Simulation summary

Task: estimate the r2SCAN+D3(BJ) result for a neutral Ge vacancy in GeTi3O8 in C2/m (48-atom cell, from the pure elements).
Answer: defect formation energy 11.68 eV

Q: What does GGA-PBE give for a neutral Si vacancy in NbSiC2 in P63mc (32-atom cell, from the pure elements)?
A: The defect formation energy is 4.00 eV.

Q: What does GGA-PBEsol give for a neutral vacancy on the S sublattice (VS) in a sheet of niobium disulfide (NbS₂) (in the sulfur-rich limit, using a cell of 36 atoms)?
A: The defect formation energy is 1.84 eV.

Task: estimate the r²SCAN result for a neutral vacancy on the Te sublattice (VTe) (next to 2 In and 1 Sb) in a sheet of InSbTe₃ (20-site supercell, all Δμ = 0 relative to the elemental phases) (remark: doubtful: it includes the strain energy of another functional's geometry).
Answer: defect formation energy 1.33 eV

Q: What does SevenNet-0+D3(BJ) (machine-learned potential) give for a neutral Li interstitial (Liᵢ) in cubic hafnium(IV) nitride (in the nitrogen-rich limit, using a cell of 28 atoms)?
A: The defect formation energy is 2.62 eV.

Task: estimate the GGA-PBE result for a neutral P interstitial (Pᵢ) in tetragonal gallium phosphide (GaP) in I-4m2 (biaxially strained by +1.2% in the (001) plane, supercell of 32 atoms, phosphorus-rich).
Answer: defect formation energy 3.67 eV

Task: estimate the SevenNet-0 (machine-learned potential) result for a neutral Li interstitial (Liᵢ) in rock-salt yttrium arsenide in Fm-3m (in the yttrium-rich limit, using a cell of 32 atoms).
Answer: defect formation energy 0.25 eV

Q: What does GGA-PBE give for a neutral vacancy on the Zn sublattice (VZn) (site 1 of 6) in trigonal Zn₆S₅Se in P3m1 (36-site supercell, all Δμ = 0 relative to the elemental phases) (remark: doubtful: it includes the strain energy of another functional's geometry)?
A: The defect formation energy is 3.82 eV.

Q: What does GGA-PBE give for a neutral O vacancy (site 3 of 4) in monoclinic LaTaO4 in P21/c (24-atom cell, from the pure elements)?
A: The defect formation energy is 6.31 eV.

Task: estimate the MACE-MPA-0 (machine-learned potential) result for a neutral vacancy on the Ge sublattice (VGe) (site 2 of 5) in monoclinic ordered Si₀.₅Ge₀.₅ in Cm (in the silicon-rich limit, using a cell of 30 atoms).
Answer: defect formation energy 1.95 eV

Q: What does MACE-MPA-0 (machine-learned potential) give for a neutral vacancy on the O sublattice (VO) in rhombohedral RbLuO₂ in R-3m (28-site supercell, all Δμ = 0 relative to the elemental phases)?
A: The defect formation energy is 6.15 eV.

Task: estimate the SevenNet-l3i5 (machine-learned potential) result for a neutral vacancy on the Ba sublattice (VBa) in cubic ordered BaZr₀.₅Ti₀.₅O₃ in Fm-3m (30-site supercell, all Δμ = 0 relative to the elemental phases).
Answer: defect formation energy 8.22 eV